First-principles data

Within r2SCAN-D4//ωB97X-D3(BJ), the gas-phase dissociation GaH3(SMe2) → GaH3 + Me2S (remark: not checked against measurements) is found to have a bond cleavage energy at 0 K of 0.84 eV.
the gas-phase dissociation OMCTS → C7H21O4Si4 (SMILES C[Si]1O[Si](C)(C)O[Si](C)(C)O[Si](C)(C)O1) + CH3 (parent molecule: octamethylcyclotetrasiloxane) was studied in ωB97M-V//ωB97X-D3(BJ) (remark: not checked against measurements), where its bond cleavage energy at 0 K equals 4.20 eV.